Simulation summary

orthorhombic MgZnHg$_2$SeTe$_3$ in Pmm2 by hybrid DFT (HSE06) → calculated band gap 1.11 eV
tetragonal Ti$_4$Ru$_5$Ga (110) in P4/mmm, 8.6 Å thick layer by HSE12s → calculated band gap 0.00 eV
Pd5Au4Bi in P4/mmm, (110) surface, 9.5 Å film by DFT (r2SCAN) → calculated band gap 0.00 eV
tetragonal Y$_3$Au$_2$Zn (110) in P4/mmm, 12.6 Å thick layer by hybrid DFT (HSE06) → calculated band gap 0.00 eV
CsCl-type SmTl by hybrid DFT (HSE06) → calculated band gap 0.00 eV
tetragonal Zr$_5$MnSb$_2$ in I4/mcm by hybrid DFT (HSE06) → calculated band gap 0.00 eV
full-Heusler Ba$_2$AuSb (110), 8.6 Å thick layer by r2SCAN+D3(BJ) → calculated band gap 0.59 eV
TiPdZn2 in F-43m, (110) surface, 8.6 Å film by hybrid DFT (HSE06) → calculated band gap 0.00 eV
Ga6P5As in C2 by GW (G0W0@r2SCAN) → calculated band gap 2.20 eV
Sr2AgGa in Amm2, (010) surface, 4.5 Å film by DFT (r2SCAN) → calculated band gap 0.00 eV
monoclinic CoCr$_2$Se$_4$ in C2/m by DFT (PBEsol) → calculated band gap 0.00 eV
tetragonal ScGeTe (100) in P4/nmm, 17.2 Å thick layer by hybrid DFT (HSE06) → calculated band gap 0.00 eV